Relaxed structures from a DFT study of the etch step (*N)SiF3 + HF(g) + MeOH(g) → *NH + CH3OH(g) + SiF4(g) (HF breaking the last Si-N back bond, with MeOH as the proton's relay; once the site has reacted with 2 HF; the site also has a dative bond) on β-Si3N4(0001) with 6.0 NH2 and 6.0 NH per nm²

They can include metastable forms, forms that only their symmetry keeps from distorting, and reference structures, such as a clean host or a free molecule. Many lattices were held, and may come from another functional. Learned potentials proposed many of the starting structures, and made any amorphous part.

A slab (1 C, 4 F, 50 H, 68 N, 1 O and 45 Si atoms), relaxed in r2SCAN+rVV10 with the first 60 atoms held:
169
Lattice="13.1581 0 0 -6.5791 11.3953 0 0 0 27.5" pbc="T T F"
H 10.91 0.98 6
H 6.86 1.36 6
H 1.97 1.46 6
H 4.33 4.77 6
H 0.28 5.16 6
H 8.55 5.26 6
H -2.25 8.57 6
H 6.86 8.96 6
H 1.97 9.06 6
H 4.55 1.87 6.36
H -0.66 2.73 6.36
H 9.27 3 6.36
H -2.03 5.66 6.36
H 5.92 6.52 6.36
H 2.69 6.8 6.36
H 4.55 9.46 6.36
H -0.66 10.32 6.36
H -3.89 10.6 6.36
N 8.77 0 7.2
Si 10.49 0.21 7.2
Si 7.73 1.38 7.2
Si 1.52 2.21 7.2
N -0.2 2.39 7.2
N 4.61 2.43 7.2
N 8.75 2.78 7.2
N 2.19 3.8 7.2
Si 3.91 4.01 7.2
Si 1.15 5.18 7.2
Si 8.1 6.01 7.2
N -1.97 6.22 7.2
N 6.38 6.19 7.2
N 2.17 6.58 7.2
N 8.768 7.6 7.2
Si -2.67 7.81 7.2
Si 7.73 8.98 7.2
Si 1.52 9.8 7.2
N -0.2 9.99 7.2
N 4.61 10.02 7.2
N -4.41 10.38 7.2
N 4.39 0 8.65
N 10.98 1.02 8.65
N 1.97 1.37 8.65
N 6.78 1.41 8.65
Si 5.06 1.59 8.65
Si -1.15 2.42 8.65
Si 9.25 3.59 8.65
N -2.19 3.8 8.65
N 4.41 4.82 8.65
N 0.2 5.2 8.65
N 8.55 5.17 8.65
Si -1.52 5.39 8.65
Si 5.43 6.22 8.65
Si 2.67 7.38 8.65
N 4.39 7.6 8.65
N -2.17 8.62 8.65
N 1.97 8.97 8.65
N 6.78 9 8.65
Si 5.06 9.19 8.65
Si -1.15 10.02 8.65
Si -3.91 11.18 8.65
N 8.771 0.012 10.113
Si 10.49 0.199 10.1
Si 7.74 1.4 10.099
Si 1.509 2.213 10.094
N -0.216 2.405 10.091
N 4.632 2.417 10.092
N 8.761 2.802 10.099
Si 3.927 3.997 10.119
Si 1.163 5.185 10.102
Si 8.083 6.005 10.103
N -1.946 6.211 10.103
N 6.354 6.184 10.103
N 2.175 6.596 10.106
N 8.774 7.59 10.126
Si -2.662 7.794 10.105
Si 7.738 8.978 10.102
Si 1.511 9.819 10.094
N -0.212 9.982 10.089
N 4.622 10.011 10.098
N -4.393 10.369 10.09
N 2.204 3.804 10.167
N 10.984 1.006 11.549
N 2.008 1.339 11.457
N 6.794 1.429 11.549
Si 5.073 1.549 11.534
Si -1.166 2.41 11.54
N 1.974 9.013 11.547
Si -3.896 11.173 11.548
Si 9.246 3.611 11.56
N 4.415 4.793 11.601
N 0.231 5.185 11.568
N 8.539 5.186 11.56
Si -1.495 5.385 11.569
Si 5.414 6.217 11.569
Si 2.651 7.435 11.558
N -2.159 8.585 11.558
N 6.803 9.013 11.562
Si 5.083 9.188 11.561
Si -1.148 9.981 11.553
N -2.177 11.359 11.633
N -2.19 3.803 11.659
N 4.377 7.6 11.66
H 2.212 1.962 12.235
N -0.189 2.432 12.94
N 4.504 2.376 12.904
N 8.738 2.745 12.944
N 6.436 6.249 12.937
N -0.148 9.993 12.93
N 4.583 10.062 12.943
Si 10.478 0.23 13.015
Si 7.715 1.373 13.014
Si 1.184 5.175 13.002
Si 8.133 6.035 13.016
N -1.977 6.248 12.963
N 2.08 6.618 12.952
Si -2.651 7.828 13.038
Si 7.74 8.983 13.03
Si 1.544 9.83 13.019
N -4.425 10.373 12.962
N 8.776 0.028 13.145
H 0.405 1.619 13.062
Si 3.981 3.981 13.071
N -4.362 7.617 13.175
N 2.302 3.946 13.452
H 4.106 1.759 13.605
H 9.486 2.715 13.635
H -2.43 5.633 13.641
H 6.104 6.928 13.626
H 4.182 9.429 13.638
H -0.52 10.624 13.639
H 2.721 6.771 13.727
H -3.72 10.392 13.697
H -0.773 2.536 13.759
N 6.718 1.282 14.414
H 5.715 4.856 14.381
N 8.684 5.198 14.425
N -2.217 8.726 14.443
N 6.742 8.877 14.44
N 10.893 1.083 14.471
N 4.724 4.667 14.517
N 2.108 9.081 14.451
H 6.005 1.977 14.575
H 8.373 4.246 14.566
H -0.62 4.667 14.568
N 0.362 4.919 14.573
H -1.232 8.853 14.63
H 6.088 9.637 14.58
H 11.835 1.05 14.839
H 1.669 8.247 14.818
Si 1.703 3.465 15.019
H 10.243 0.9 15.226
F 2.805 2.239 15.213
H 0.481 5.71 15.217
H 2.27 9.728 15.211
H 7.155 0.976 15.272
H 4.607 3.999 15.279
H 8.645 5.734 15.282
H 4.073 5.941 15.266
H -2.7 8.432 15.282
H 7.277 8.718 15.285
F 0.48 2.545 15.542
O 3.724 6.779 15.746
H 2.358 6.813 16.126
F 2.243 4.326 16.265
F 1.376 6.974 16.298
H 5.65 7.041 16.453
C 4.615 7.102 16.805
H 4.417 8.13 17.119
H 4.478 6.432 17.661

A slab (1 C, 4 F, 50 H, 68 N, 1 O and 45 Si atoms), relaxed in r2SCAN+rVV10 with the first 60 atoms held:
169
Lattice="13.1581 0 0 -6.5791 11.3953 0 0 0 27.5" pbc="T T F"
H 10.91 0.98 6
H 6.86 1.36 6
H 1.97 1.46 6
H 4.33 4.77 6
H 0.28 5.16 6
H 8.55 5.26 6
H -2.25 8.57 6
H 6.86 8.96 6
H 1.97 9.06 6
H 4.55 1.87 6.36
H -0.66 2.73 6.36
H 9.27 3 6.36
H -2.03 5.66 6.36
H 5.92 6.52 6.36
H 2.69 6.8 6.36
H 4.55 9.46 6.36
H -0.66 10.32 6.36
H -3.89 10.6 6.36
N 8.77 0 7.2
Si 10.49 0.21 7.2
Si 7.73 1.38 7.2
Si 1.52 2.21 7.2
N -0.2 2.39 7.2
N 4.61 2.43 7.2
N 8.75 2.78 7.2
N 2.19 3.8 7.2
Si 3.91 4.01 7.2
Si 1.15 5.18 7.2
Si 8.1 6.01 7.2
N -1.97 6.22 7.2
N 6.38 6.19 7.2
N 2.17 6.58 7.2
N 8.768 7.6 7.2
Si -2.67 7.81 7.2
Si 7.73 8.98 7.2
Si 1.52 9.8 7.2
N -0.2 9.99 7.2
N 4.61 10.02 7.2
N -4.41 10.38 7.2
N 4.39 0 8.65
N 10.98 1.02 8.65
N 1.97 1.37 8.65
N 6.78 1.41 8.65
Si 5.06 1.59 8.65
Si -1.15 2.42 8.65
Si 9.25 3.59 8.65
N -2.19 3.8 8.65
N 4.41 4.82 8.65
N 0.2 5.2 8.65
N 8.55 5.17 8.65
Si -1.52 5.39 8.65
Si 5.43 6.22 8.65
Si 2.67 7.38 8.65
N 4.39 7.6 8.65
N -2.17 8.62 8.65
N 1.97 8.97 8.65
N 6.78 9 8.65
Si 5.06 9.19 8.65
Si -1.15 10.02 8.65
Si -3.91 11.18 8.65
N 8.769 0.007 10.122
Si 10.489 0.199 10.1
Si 7.737 1.398 10.101
Si 1.51 2.214 10.094
N -0.217 2.4 10.092
N 4.633 2.417 10.094
N 8.761 2.799 10.099
Si 3.926 3.997 10.118
Si 1.164 5.185 10.099
Si 8.085 6.007 10.102
N -1.948 6.214 10.101
N 6.357 6.184 10.099
N 2.175 6.597 10.104
N -4.383 7.593 10.127
Si -2.662 7.798 10.105
Si 7.74 8.981 10.103
Si 1.509 9.815 10.094
N -0.213 9.984 10.092
N 4.619 10.01 10.099
N -4.392 10.374 10.094
N 2.202 3.804 10.161
N 2.013 1.348 11.462
Si 5.073 1.569 11.549
Si -1.167 2.408 11.542
N 1.972 8.998 11.549
N 10.977 1.005 11.552
N 6.796 1.426 11.555
Si 9.249 3.611 11.558
N 4.405 4.796 11.586
N 0.227 5.193 11.56
N 8.553 5.188 11.553
Si -1.498 5.388 11.565
Si 5.417 6.205 11.565
Si 2.66 7.419 11.562
N -2.157 8.594 11.558
N 6.804 9.016 11.562
Si 5.085 9.183 11.558
Si -1.151 9.994 11.555
Si -3.896 11.181 11.553
N -2.177 11.374 11.647
N -2.188 3.803 11.66
N 4.382 7.597 11.664
H 2.23 1.978 12.233
N -0.193 2.423 12.941
N 4.531 2.416 12.919
N 8.744 2.742 12.941
N 6.46 6.249 12.909
N -0.145 10.007 12.932
N 4.578 10.064 12.936
Si 10.478 0.233 13.021
Si 7.714 1.379 13.02
Si 1.178 5.163 12.991
Si 8.144 6.035 13.009
N -1.976 6.256 12.958
N 2.109 6.593 12.963
Si -2.648 7.836 13.038
Si 7.739 8.98 13.03
Si 1.546 9.836 12.998
N -4.432 10.376 12.963
H 0.423 1.625 13.052
Si 3.98 4.02 13.091
N 8.774 0.024 13.168
N -4.357 7.621 13.178
N 2.285 3.93 13.443
H 4.159 1.808 13.642
H 9.481 2.734 13.643
H -2.42 5.643 13.643
H 6.082 6.852 13.637
H -0.51 10.657 13.629
H 2.859 6.55 13.656
H 4.253 9.436 13.666
H -3.732 10.403 13.703
H -0.771 2.516 13.764
N 6.722 1.297 14.427
N 4.605 4.868 14.443
N 8.694 5.2 14.422
N -2.216 8.733 14.444
N 6.739 8.893 14.448
N 10.898 1.071 14.482
H -0.641 4.605 14.499
N 0.323 4.913 14.543
H 5.602 4.978 14.548
N 2.027 9.018 14.47
H 6.036 2.021 14.592
H 8.35 4.262 14.578
H 1.468 8.178 14.601
H -1.232 8.867 14.631
H 6.161 9.708 14.612
H 11.842 1.052 14.846
Si 1.69 3.483 15.02
H 10.25 0.886 15.237
H 0.36 5.707 15.19
H 1.809 9.638 15.249
H 7.186 1.026 15.282
F 2.78 2.268 15.258
H 4.128 4.751 15.326
H 8.67 5.749 15.272
H -2.693 8.429 15.284
H 7.288 8.698 15.279
H 3.222 7.989 15.511
F 0.459 2.578 15.561
O 3.208 7.229 16.134
F 2.209 4.408 16.238
H 5.266 7.036 16.267
F 0.781 7.048 16.473
H 1.761 7.038 16.483
C 4.391 7.132 16.918
H 4.295 6.236 17.532
H 4.513 8.003 17.571

A slab (1 C, 4 F, 50 H, 68 N, 1 O and 45 Si atoms), relaxed in r2SCAN+rVV10 with the first 60 atoms held:
169
Lattice="13.1581 0 0 -6.5791 11.3953 0 0 0 27.5" pbc="T T F"
H 10.91 0.98 6
H 6.86 1.36 6
H 1.97 1.46 6
H 4.33 4.77 6
H 0.28 5.16 6
H 8.55 5.26 6
H -2.25 8.57 6
H 6.86 8.96 6
H 1.97 9.06 6
H 4.55 1.87 6.36
H -0.66 2.73 6.36
H 9.27 3 6.36
H -2.03 5.66 6.36
H 5.92 6.52 6.36
H 2.69 6.8 6.36
H 4.55 9.46 6.36
H -0.66 10.32 6.36
H -3.89 10.6 6.36
N 8.77 0 7.2
Si 10.49 0.21 7.2
Si 7.73 1.38 7.2
Si 1.52 2.21 7.2
N -0.2 2.39 7.2
N 4.61 2.43 7.2
N 8.75 2.78 7.2
N 2.19 3.8 7.2
Si 3.91 4.01 7.2
Si 1.15 5.18 7.2
Si 8.1 6.01 7.2
N -1.97 6.22 7.2
N 6.38 6.19 7.2
N 2.17 6.58 7.2
N 8.768 7.6 7.2
Si -2.67 7.81 7.2
Si 7.73 8.98 7.2
Si 1.52 9.8 7.2
N -0.2 9.99 7.2
N 4.61 10.02 7.2
N -4.41 10.38 7.2
N 4.39 0 8.65
N 10.98 1.02 8.65
N 1.97 1.37 8.65
N 6.78 1.41 8.65
Si 5.06 1.59 8.65
Si -1.15 2.42 8.65
Si 9.25 3.59 8.65
N -2.19 3.8 8.65
N 4.41 4.82 8.65
N 0.2 5.2 8.65
N 8.55 5.17 8.65
Si -1.52 5.39 8.65
Si 5.43 6.22 8.65
Si 2.67 7.38 8.65
N 4.39 7.6 8.65
N -2.17 8.62 8.65
N 1.97 8.97 8.65
N 6.78 9 8.65
Si 5.06 9.19 8.65
Si -1.15 10.02 8.65
Si -3.91 11.18 8.65
N 8.767 0.01 10.129
Si 10.488 0.204 10.102
Si 7.735 1.401 10.102
Si 1.501 2.211 10.093
N -0.223 2.406 10.096
N 4.628 2.423 10.09
N 8.762 2.799 10.099
Si 3.915 4 10.114
Si 1.156 5.188 10.125
Si 8.086 5.998 10.104
N -1.938 6.212 10.102
N 6.359 6.177 10.095
N 2.18 6.59 10.097
N 8.776 7.584 10.13
Si -2.66 7.793 10.103
Si 7.743 8.975 10.099
Si 1.508 9.814 10.099
N -0.215 9.987 10.092
N 4.62 10.019 10.092
N -4.38 10.359 10.084
N 2.196 3.801 10.179
N 1.986 1.316 11.441
Si 5.061 1.57 11.537
Si 2.681 7.427 11.536
N 1.963 8.991 11.55
Si -3.898 11.167 11.543
N 10.987 0.999 11.56
N 6.784 1.436 11.556
Si -1.164 2.406 11.556
Si 9.251 3.605 11.563
N 4.404 4.806 11.592
N 0.243 5.203 11.611
N 8.53 5.174 11.56
Si -1.489 5.384 11.568
Si 5.418 6.227 11.552
N 4.397 7.616 11.624
N -2.168 8.598 11.553
N 6.806 9.026 11.555
Si 5.09 9.2 11.551
Si -1.154 9.992 11.554
N -2.18 11.376 11.647
N -2.183 3.8 11.658
H 2.063 1.901 12.263
N 4.462 2.42 12.899
N 8.75 2.725 12.942
N -2.062 6.252 12.917
N 6.436 6.267 12.916
N 2.225 6.543 12.907
N -0.155 9.994 12.932
N 4.575 10.056 12.94
N -4.422 10.357 12.947
Si 10.466 0.222 13.023
Si 7.715 1.361 13.014
N -0.182 2.392 12.965
Si 8.127 6.034 13.012
Si -2.685 7.841 13.023
Si 7.726 8.988 13.029
Si 1.534 9.802 13.025
Si 3.957 4.04 13.072
Si 1.138 5.25 13.114
N 8.763 0.002 13.168
H 0.193 1.48 13.205
N -4.386 7.622 13.184
H 4.115 1.752 13.579
H 9.505 2.676 13.626
N 2.268 3.969 13.6
H -2.47 5.62 13.607
H 6.103 6.949 13.602
H 4.196 9.411 13.635
H -0.518 10.638 13.635
H 2.823 6.753 13.698
H -3.744 10.412 13.704
H -0.662 2.814 13.751
H 5.76 4.876 14.284
H -0.652 6.038 14.343
N 6.698 1.298 14.407
N 8.65 5.19 14.42
N -2.22 8.71 14.437
N 6.73 8.894 14.436
N 2.072 9 14.443
N 10.85 1.087 14.477
F 2.204 1.395 14.527
H 8.395 4.222 14.549
N 4.768 4.736 14.468
N 0.108 5.38 14.464
H 6.04 2.049 14.557
H -1.234 8.868 14.595
H 6.072 9.646 14.594
H 1.665 8.125 14.747
H 11.796 1.213 14.803
Si 1.937 2.924 14.877
H 4.35 6.104 15.193
H 2.225 9.596 15.246
H 10.254 0.83 15.254
H 7.149 1.027 15.271
H 4.641 4.124 15.27
H 0.587 5.565 15.34
H 8.668 5.708 15.287
H -2.677 8.401 15.284
H 7.25 8.689 15.28
F 0.552 2.902 15.629
O 4.142 6.947 15.741
F 2.985 3.166 16.059
H 2.8 6.82 16.225
H 6.088 6.746 16.425
F 1.851 6.716 16.516
C 5.095 7.023 16.795
H 5.132 8.053 17.154
H 4.825 6.364 17.628

A slab (1 C, 4 F, 50 H, 68 N, 1 O and 45 Si atoms), relaxed in r2SCAN+rVV10 with the first 60 atoms held:
169
Lattice="13.1581 0 0 -6.5791 11.3953 0 0 0 27.5" pbc="T T F"
H 10.91 0.98 6
H 6.86 1.36 6
H 1.97 1.46 6
H 4.33 4.77 6
H 0.28 5.16 6
H 8.55 5.26 6
H -2.25 8.57 6
H 6.86 8.96 6
H 1.97 9.06 6
H 4.55 1.87 6.36
H -0.66 2.73 6.36
H 9.27 3 6.36
H -2.03 5.66 6.36
H 5.92 6.52 6.36
H 2.69 6.8 6.36
H 4.55 9.46 6.36
H -0.66 10.32 6.36
H -3.89 10.6 6.36
N 8.77 0 7.2
Si 10.49 0.21 7.2
Si 7.73 1.38 7.2
Si 1.52 2.21 7.2
N -0.2 2.39 7.2
N 4.61 2.43 7.2
N 8.75 2.78 7.2
N 2.19 3.8 7.2
Si 3.91 4.01 7.2
Si 1.15 5.18 7.2
Si 8.1 6.01 7.2
N -1.97 6.22 7.2
N 6.38 6.19 7.2
N 2.17 6.58 7.2
N 8.768 7.6 7.2
Si -2.67 7.81 7.2
Si 7.73 8.98 7.2
Si 1.52 9.8 7.2
N -0.2 9.99 7.2
N 4.61 10.02 7.2
N -4.41 10.38 7.2
N 4.39 0 8.65
N 10.98 1.02 8.65
N 1.97 1.37 8.65
N 6.78 1.41 8.65
Si 5.06 1.59 8.65
Si -1.15 2.42 8.65
Si 9.25 3.59 8.65
N -2.19 3.8 8.65
N 4.41 4.82 8.65
N 0.2 5.2 8.65
N 8.55 5.17 8.65
Si -1.52 5.39 8.65
Si 5.43 6.22 8.65
Si 2.67 7.38 8.65
N 4.39 7.6 8.65
N -2.17 8.62 8.65
N 1.97 8.97 8.65
N 6.78 9 8.65
Si 5.06 9.19 8.65
Si -1.15 10.02 8.65
Si -3.91 11.18 8.65
N 8.767 0.004 10.127
Si 10.486 0.201 10.101
Si 7.735 1.396 10.103
Si 1.507 2.212 10.092
N -0.219 2.402 10.097
N 4.629 2.421 10.094
N 8.763 2.795 10.098
Si 3.919 4 10.116
Si 1.16 5.186 10.113
Si 8.086 6.003 10.102
N -1.939 6.215 10.1
N 6.359 6.178 10.093
N 2.176 6.592 10.097
N -4.382 7.588 10.129
Si -2.66 7.798 10.104
Si 7.742 8.978 10.101
Si 1.506 9.808 10.101
N -0.216 9.989 10.096
N 4.618 10.016 10.093
N -4.385 10.367 10.09
N 2.197 3.801 10.171
N 2.003 1.335 11.451
Si -1.166 2.407 11.549
Si 2.675 7.415 11.546
N 10.976 1.006 11.556
N 6.79 1.43 11.558
Si 5.067 1.584 11.55
Si 9.252 3.606 11.556
N 4.394 4.806 11.584
N 0.239 5.197 11.592
N 8.545 5.178 11.552
Si -1.492 5.385 11.562
Si 5.415 6.216 11.553
N 4.391 7.606 11.635
N -2.165 8.605 11.554
N 1.957 8.981 11.554
N 6.802 9.02 11.553
Si 5.087 9.191 11.551
Si -1.151 10.001 11.562
Si -3.896 11.173 11.55
N -2.184 3.802 11.66
N -2.177 11.386 11.664
H 2.226 1.954 12.224
N 4.507 2.456 12.915
N 8.752 2.729 12.937
N -2.047 6.26 12.922
N 6.452 6.264 12.899
N 2.2 6.536 12.927
N -0.149 9.994 12.945
N 4.575 10.058 12.933
N -4.437 10.354 12.945
Si 10.463 0.218 13.016
Si 7.716 1.37 13.019
N -0.196 2.393 12.97
Si 8.133 6.032 13.004
Si -2.685 7.849 13.022
Si 7.719 8.979 13.031
Si 1.544 9.801 13.028
H 0.328 1.525 13.057
Si 3.977 4.073 13.103
Si 1.156 5.204 13.074
N 8.76 0.007 13.171
N -4.381 7.62 13.18
H 9.482 2.733 13.647
N 2.252 3.922 13.554
H -2.488 5.636 13.6
H 2.947 6.537 13.622
H 6.105 6.934 13.588
H 4.177 9.421 13.625
H -0.514 10.643 13.641
H 4.325 1.817 13.681
H -3.787 10.443 13.72
H -0.825 2.48 13.761
H -0.531 6.197 14.239
N 6.718 1.328 14.429
N 4.595 4.919 14.434
N 8.674 5.191 14.417
N -2.22 8.709 14.439
N 6.714 8.869 14.427
N 2.134 9.004 14.434
N 10.895 1.054 14.484
F 2.12 1.356 14.527
H 5.562 5.198 14.454
N 0.169 5.493 14.482
H 6.159 2.143 14.645
H 8.324 4.252 14.553
H -1.243 8.892 14.612
H 6.049 9.608 14.604
H 1.825 8.073 14.674
H -0.349 4.696 14.835
H 11.829 0.926 14.852
Si 1.947 2.899 14.851
H 10.234 0.868 15.229
H 7.176 0.986 15.263
H 8.594 5.729 15.271
H -2.711 8.448 15.283
H 7.17 8.572 15.278
H 2.184 9.577 15.266
H 4.169 4.922 15.351
F 0.547 3.001 15.597
H 1.038 6.12 15.763
F 2.982 3.112 16.032
O 1.472 6.548 16.575
H 2.905 6.216 16.853
F 3.825 5.988 17.093
H -0.343 6.512 17.592
C 0.694 6.177 17.71
H 0.705 5.092 17.866
H 1.125 6.662 18.586

A slab (1 C, 4 F, 50 H, 68 N, 1 O and 45 Si atoms), relaxed in r2SCAN+rVV10 with the first 60 atoms held:
169
Lattice="13.1581 0 0 -6.5791 11.3953 0 0 0 27.5" pbc="T T F"
H 10.91 0.98 6
H 6.86 1.36 6
H 1.97 1.46 6
H 4.33 4.77 6
H 0.28 5.16 6
H 8.55 5.26 6
H -2.25 8.57 6
H 6.86 8.96 6
H 1.97 9.06 6
H 4.55 1.87 6.36
H -0.66 2.73 6.36
H 9.27 3 6.36
H -2.03 5.66 6.36
H 5.92 6.52 6.36
H 2.69 6.8 6.36
H 4.55 9.46 6.36
H -0.66 10.32 6.36
H -3.89 10.6 6.36
N 8.77 0 7.2
Si 10.49 0.21 7.2
Si 7.73 1.38 7.2
Si 1.52 2.21 7.2
N -0.2 2.39 7.2
N 4.61 2.43 7.2
N 8.75 2.78 7.2
N 2.19 3.8 7.2
Si 3.91 4.01 7.2
Si 1.15 5.18 7.2
Si 8.1 6.01 7.2
N -1.97 6.22 7.2
N 6.38 6.19 7.2
N 2.17 6.58 7.2
N 8.768 7.6 7.2
Si -2.67 7.81 7.2
Si 7.73 8.98 7.2
Si 1.52 9.8 7.2
N -0.2 9.99 7.2
N 4.61 10.02 7.2
N -4.41 10.38 7.2
N 4.39 0 8.65
N 10.98 1.02 8.65
N 1.97 1.37 8.65
N 6.78 1.41 8.65
Si 5.06 1.59 8.65
Si -1.15 2.42 8.65
Si 9.25 3.59 8.65
N -2.19 3.8 8.65
N 4.41 4.82 8.65
N 0.2 5.2 8.65
N 8.55 5.17 8.65
Si -1.52 5.39 8.65
Si 5.43 6.22 8.65
Si 2.67 7.38 8.65
N 4.39 7.6 8.65
N -2.17 8.62 8.65
N 1.97 8.97 8.65
N 6.78 9 8.65
Si 5.06 9.19 8.65
Si -1.15 10.02 8.65
Si -3.91 11.18 8.65
N 8.771 0.012 10.114
Si 10.49 0.199 10.1
Si 7.74 1.4 10.099
Si 1.509 2.213 10.094
N -0.216 2.405 10.09
N 4.632 2.417 10.092
N 8.76 2.802 10.099
Si 3.927 3.997 10.119
Si 1.163 5.185 10.102
Si 8.083 6.005 10.103
N -1.946 6.211 10.103
N 6.354 6.184 10.103
N 2.175 6.596 10.106
N 8.774 7.59 10.126
Si -2.662 7.794 10.105
Si 7.738 8.978 10.102
Si 1.511 9.819 10.094
N -0.212 9.982 10.089
N 4.622 10.011 10.098
N -4.393 10.369 10.09
N 2.204 3.804 10.167
N 10.984 1.006 11.549
N 2.008 1.339 11.457
N 6.794 1.429 11.549
Si 5.074 1.549 11.534
Si -1.167 2.41 11.54
N 1.974 9.013 11.547
Si -3.896 11.173 11.548
Si 9.246 3.611 11.56
N 4.415 4.793 11.601
N 0.231 5.184 11.568
N 8.539 5.186 11.56
Si -1.495 5.386 11.569
Si 5.414 6.217 11.569
Si 2.65 7.435 11.558
N -2.159 8.585 11.558
N 6.803 9.013 11.562
Si 5.083 9.188 11.562
Si -1.148 9.981 11.553
N -2.177 11.36 11.633
N -2.191 3.803 11.659
N 4.376 7.6 11.66
H 2.213 1.962 12.235
N -0.189 2.433 12.94
N 4.505 2.375 12.904
N 8.737 2.746 12.943
N 6.436 6.249 12.937
N -0.148 9.993 12.93
N 4.583 10.062 12.943
Si 10.478 0.23 13.015
Si 7.715 1.373 13.014
Si 1.184 5.174 13.002
Si 8.132 6.035 13.016
N -1.977 6.248 12.963
N 2.08 6.618 12.952
Si -2.651 7.828 13.038
Si 7.74 8.983 13.03
Si 1.544 9.831 13.019
N -4.425 10.373 12.962
N 8.776 0.029 13.145
H 0.407 1.621 13.061
Si 3.982 3.98 13.071
N -4.362 7.617 13.175
N 2.303 3.946 13.453
H 4.108 1.759 13.606
H 9.485 2.716 13.635
H -2.43 5.633 13.641
H 6.104 6.928 13.626
H 4.182 9.429 13.638
H -0.52 10.624 13.639
H 2.721 6.771 13.726
H -3.719 10.392 13.697
H -0.773 2.535 13.758
N 6.719 1.282 14.414
H 5.715 4.856 14.381
N 8.684 5.198 14.425
N -2.217 8.726 14.443
N 6.741 8.877 14.44
N 10.893 1.084 14.471
N 4.724 4.668 14.517
N 2.108 9.081 14.451
H 6.006 1.977 14.577
H 8.372 4.247 14.566
H -0.619 4.663 14.568
N 0.361 4.917 14.573
H -1.232 8.853 14.63
H 6.089 9.637 14.581
H 11.835 1.049 14.84
H 1.669 8.248 14.817
Si 1.706 3.467 15.022
H 10.241 0.907 15.224
F 2.812 2.245 15.218
H 0.479 5.71 15.217
H 2.271 9.728 15.211
H 7.155 0.974 15.271
H 4.606 4 15.279
H 8.645 5.735 15.282
H 4.071 5.942 15.264
H -2.701 8.432 15.282
H 7.275 8.715 15.285
F 0.485 2.541 15.541
O 3.723 6.781 15.743
H 2.357 6.816 16.124
F 2.24 4.331 16.267
F 1.375 6.976 16.297
H 5.648 7.012 16.463
C 4.612 7.096 16.807
H 4.431 8.129 17.112
H 4.456 6.434 17.667
